DFT results

crystal	space group	system	measured	theory	remark	electron work function [eV]
Mg2Ag2In	P4/mbm	(100) surface, 3.8 Å film	-	mBEEF	-	3.95
Sc5ZrRu6 (001) surface	Immm, orthorhombic	6.7 Å film	-	HSE06	-	4.21
Sc2Cu2In (100) surface	P4/mbm, tetragonal	3.6 Å film	-	SCAN+rVV10	-	3.52
BaPt2Al2	P4/nmm	(100) surface, 8.9 Å film	-	r2SCAN	-	3.28
MgScZr	-	(100) film, about 8 Å thick, with Al for the outermost Mg	-	LDA	-	3.07
Nb2MoNi (110) surface	P4/mmm, tetragonal	6.8 Å film	-	HSE06	-	4.49
HfTaSe2Te2	P2/m, monoclinic	freestanding sheet, 1 layer	-	r2SCAN+rVV10+SOC	-	4.63
TaW2SnS8	-	P on the S site (next to 3 W) in a sheet, 1 in 32	-	PBEsol	-	5.80
SrLa2P (11-20) surface	R3m, rhombohedral	4.1 Å film	-	HISS	-	2.42
alpha-chromium (311) surface	-	5.5 Å film	Cr (Im-3m): work function 4.5 eV (in vacuum)	MS1	-	4.05
LaAgAl4Ge2 (10-10) surface	R-3m, rhombohedral	6.1 Å film	-	HSE06	doubtful	3.92
Rb3As2 (110) surface	C2/c, monoclinic	6.3 Å film	-	PBEsol	-	1.78
Sc5ZrP6	C2/m	(010) surface, 5.6 Å film	-	vdW-DF-cx	-	3.69
Sc3CP (110) surface	Cmcm, orthorhombic	6.6 Å film	-	AM05	-	2.36
PuOBr	P4/nmm	(100) surface, 8.1 Å film	-	PBEsol	doubtful	3.66
TiCo3	I4/mmm	(100) surface, 7.1 Å film	-	WC	doubtful	3.90
Ca2Zn3Al (010) surface	Cm, monoclinic	4.5 Å film	-	PBEsol	-	3.32
V2AuS4 (100) surface	Imm2, orthorhombic	6.3 Å film	-	WC	-	4.86
CrWCN	P3m1	(11-20) surface, 7.0 Å film	-	HSE06	-	4.75
HfZr4C4N	I4/mmm	(110) surface, 9.3 Å film	-	HSE06	-	3.51
ScPdAuZn (110) surface	F-43m, cubic	9.0 Å film	-	PBEsol	-	4.22
Ta3MnRu2	-	(110) film, about 9 Å thick, with Ti for the outermost Mn	-	PBEsol	-	4.52
Sc4Rh5In (101) surface	P4/mmm, tetragonal	12.6 Å film	-	r2SCAN	-	3.39
Y4CN (110) surface	Imma, orthorhombic	5.0 Å film	-	LDA	-	2.04